Calculated properties

r2SCAN meta-GGA gives an H atom (neighbours Ga at 1.59 Å (which has 3 O), In at 2.32 Å (5 O); nearest O at 2.34 and 2.69 Å) at an O vacancy holding one H (charge +1; as H on metal; the missing O was bonded to 2 In, 1 Ga and 1 Zn; nearest metals Ga at 1.8 Å, Zn at 2.3 Å, In at 2.6 Å, In at 2.9 Å and In at 3.1 Å) in amorphous InGaZnO_x (In/Ga/Zn molar ratio 3/1/1) (remark: such values missed their lab check, which had only other elements; a learned potential made the glass) a ²H quadrupole coupling constant C_Q of 0.059 MHz and a ηQ of 0.23.